First-principles data

crystal; symmetry; theory; total magnetic moment per atom [μ_B/atom]
tetragonal Al2CoIr; P4/mmm, #123; vdW-DF; 0.06
rhombohedral VBa4O6; R-3c, #167; r²SCAN; 0.09